DFT results

niobium disilicide (001) (C222), slab: large
functional: the study of adsorption in BEEF-vdW (on RPBE's structures)
BEEF-vdW ensemble uncertainty in the F adsorption energy: 0.25 eV